hydroxylated α-cristobalite SiO2(101) with 4.9 OH/nm² as single silanols, ordered monolayer of the aminosilane C22H49NSi (O-H* + R-SiMe2(NMe2) → O-SiMe2R* + HNMe2, R = octadecyl), 2.45 × 10¹⁴ molecules/cm², 2 per cell
functional: r²SCAN+rVV10 on rev-vdW-DF2 geometries
remark: this kind of calculation missed its lab check; such changes were mostly too negative
surface-dipole contribution to the work function change on coating (vacuum-level step, no band bending): -0.63 eV

amorphous InGaZnO4, Ga atom (neighbours O at 1.83, 1.83 and 1.88 Å; H at 1.55 Å; nearest metal Zn at 2.90 Å; 1.55 Å from the defect) at an O vacancy holding one H (charge -1; as H on metal; the missing O was bonded to 1 In, 1 Ga and 2 Zn; nearest metals Ga at 2.0 Å, In at 2.1 Å, Zn at 2.3 Å, Zn at 2.4 Å and In at 3.6 Å)
functional: r2SCAN meta-GGA
remark: such values missed their lab check; a learned potential made the glass; it may ionize in a larger cell; metals trap two of the electrons, and in HSE06 such forms are almost never as stable as charge +1
quadrupole interaction constant C_Q of the ⁷¹Ga nucleus: -26.9 MHz
asymmetry η_Q of the quadrupole coupling tensor: 0.08

clean Ru(0001), I atom (bonded to 3 Ru of the surface; one of 2 alike) of reacted SiH2I2 (split into Si (on Ru), 2 × H (on Ru) and 2 × I (on Ru)), adsorbed at a surface density of 0.99 × 10¹⁴ per cm²
functional: RPBE ΔSCF on r²SCAN+rVV10 geometries
remark: not checked against measurements; other products may be lower
ΔBE(I 3d5/2) vs. I bonded to Si in SiH2I2(g) (adsorbate-free surface work function Φ added): -1.77 eV